First-principles data

formula; system; method; remark; result
gas-phase reaction Mo(MeCp)(CO)(NO) + Si(NH2)4 → MoH(NHSi(NH2)3)(MeCp)(CO)(NO); "second reactant: a molecular model of an amino group; surface modeled: silicon nitride"; PW6B95-D3(BJ)//ωB97X-D3(BJ); not checked against measurements; reaction enthalpy at 298 K -62.6 kJ/mol
the gas-phase reaction Al(CH3)2Cl → Al(CH2)Cl + CH4; -; ωB97M(2)//PBE0-D3(BJ); not checked against measurements; reaction enthalpy at 298 K 292.8 kJ/mol
the gas-phase reaction Bi(OiPr)3 → Bi(OH)(OiPr)2 + propene; -; ωB97M-V//PBE0-D3(BJ); not checked against measurements; "reaction enthalpy at 298 K 63.2 kJ/mol; Gibbs energy of reaction at 298 K and 1 bar 2 kJ/mol; Gibbs energy of reaction at 500 K and 1 bar -41 kJ/mol; Gibbs energy of reaction at 700 K and 1 bar -85 kJ/mol"
gas-phase reaction Zr(N(CH3)2)3Cp → Zr(N(CH3)2)2(CH3N)Cp + CH3; -; PBE0-D3(BJ); not checked against measurements; "reaction enthalpy at 298 K 325.8 kJ/mol; reaction entropy at 298 K and 1 bar 183 J/(mol K)"
gas-phase silylation MoHCp(CO)3 + SiH4 → Mo(SiH3)Cp(CO)3 + H2; -; r²SCAN-D4//ωB97X-D3(BJ); not checked against measurements; reaction enthalpy at 298 K -32.5 kJ/mol
gas-phase reaction MoO2Br2 + H2 → MoO2HBr + HBr; -; PBE0-D3(BJ); not checked against measurements; "reaction enthalpy at 298 K 128.3 kJ/mol; reaction entropy at 298 K and 1 bar 35 J/(mol K)"
exchange reaction CuI(g) + BH3(g) → CuH(g) + BH2I(g); -; CCSD(T)//ωB97X-D3(BJ); not checked against measurements; reaction enthalpy at 298 K 85.8 kJ/mol
the gas-phase reaction CH3NCH2 → CH2N + CH3; -; PBE0-D3(BJ); -; "reaction enthalpy at 298 K 299.6 kJ/mol; reaction entropy at 298 K and 1 bar 159 J/(mol K)"
gas-phase reaction TaCl5 + H2S → TaCl4(SH) + HCl; -; PBE0-D3(BJ); not checked against measurements; "reaction enthalpy at 298 K 22.1 kJ/mol; reaction entropy at 298 K and 1 bar 2 J/(mol K)"
gas-phase reaction Ta(N(CH3)2)5 → TaH(N(CH3)2)4 + CH3NCH2; -; rev-vdW-DF2//PBE0-D3(BJ); not checked against measurements; reaction enthalpy at 298 K 148.1 kJ/mol
gas-phase reaction ZnH(OSiMe3) → Zn + SiMe3(OH); -; ωB97M-V//PBE0-D3(BJ); not checked against measurements; "reaction enthalpy at 298 K 48.5 kJ/mol; Gibbs energy of reaction at 298 K and 1 bar 16 kJ/mol; Gibbs energy of reaction at 500 K and 1 bar -7 kJ/mol; Gibbs energy of reaction at 700 K and 1 bar -31 kJ/mol"
gas-phase reaction Rh(hfac)(CO)2 → Rh(hfac)(CO) + CO; hfac: hexafluoroacetylacetonate; PBE0-D3(BJ); not checked against measurements; "reaction enthalpy at 298 K 227.3 kJ/mol; reaction entropy at 298 K and 1 bar 162 J/(mol K)"
gas-phase reaction VOCl3 + NH3 → VOCl2(NH2) + HCl; -; PBE0-D3(BJ); not checked against measurements; "reaction enthalpy at 298 K 27.1 kJ/mol; reaction entropy at 298 K and 1 bar 2 J/(mol K)"
gas-phase oxidative addition Rh(C2H4)Cp + HI → RhH(C2H4)CpI; -; CCSD(T)//ωB97X-D3(BJ); the same calculation in ωB97M-V missed its lab check on transition metals' reaction enthalpies; reaction enthalpy at 298 K -188.6 kJ/mol
the gas-phase reaction cyclo[CH(CH3)CH2CH2CH2CH2] → cyclo[CH2CH2CH2CH2CH] + CH3; -; PBE0-D3(BJ); -; "reaction enthalpy at 298 K 346.5 kJ/mol; reaction entropy at 298 K and 1 bar 168 J/(mol K)"
gas-phase reaction Hf(CH3)2Cp2 → HfCp2 + C2H6; -; optB88-vdW//PBE0-D3(BJ); "not checked against measurements; a ground state's spin is unsure"; reaction enthalpy at 298 K 220.4 kJ/mol
gas-phase reaction GeH3(OEt) → GeH2 + EtOH; -; PBE0-D3(BJ); not checked against measurements; "reaction enthalpy at 298 K 174.2 kJ/mol; reaction entropy at 298 K and 1 bar 155 J/(mol K)"
the gas-phase ligand exchange AlCl3 + AlI3 → AlCl2I + AlClI2; -; PW6B95-D3(BJ)//ωB97X-D3(BJ); not checked against measurements; reaction enthalpy at 298 K 2.6 kJ/mol
the gas-phase reaction Al(CH3CH(CH3)O)(CH3)2 + Si(NH2)4 → Al(CH3)2(NH2) + Si(NH2)3(OCH(CH3)2); "second reactant: a molecular model of an amino group; surface modeled: silicon nitride"; PW6B95-D3(BJ)//ωB97X-D3(BJ); "not checked against measurements; the pair has a much lower bound form, so the molecule may stay on the site instead"; reaction enthalpy at 298 K -3.8 kJ/mol
gas-phase reaction Nb((CH3)3CN)(N(CH3)2)3 → NbH((CH3)3CN)(N(CH3)2)2 + CH3NCH2; -; rev-vdW-DF2//PBE0-D3(BJ); not checked against measurements; reaction enthalpy at 298 K 172.3 kJ/mol
reaction of BBr3 with HI to form BBr2I and HBr in the gas phase; -; ωB97M-V//ωB97X-D3(BJ); -; "reaction enthalpy at 298 K 17.3 kJ/mol; Gibbs energy of reaction at 100 °C and 1 bar 13.9 kJ/mol; Gibbs energy of reaction at 200 °C and 1 bar 13.0 kJ/mol; Gibbs energy of reaction at 300 °C and 1 bar 12.2 kJ/mol; Gibbs energy of reaction at 400 °C and 1 bar 11.3 kJ/mol"
gas-phase reaction Sc(NiPr2)3 → Sc(NHiPr)(NiPr2)2 + propene; -; ωB97M(2)//PBE0-D3(BJ); not checked against measurements; reaction enthalpy at 298 K 68.5 kJ/mol
gas-phase abstraction Ru(C2H5)Cp(CO)2 + H → Ru(CH3CH)Cp(CO)2 + H2; -; r²SCAN-D4//ωB97X-D3(BJ); the same calculation in ωB97M-V missed its lab check on transition metals' reaction enthalpies; reaction enthalpy at 298 K -46.4 kJ/mol
gas-phase reaction RuF5 + SiH4 → RuHF4 + SiH3F; -; CCSD(T)//PBE0-D3(BJ); not checked against measurements; reaction enthalpy at 298 K -223.0 kJ/mol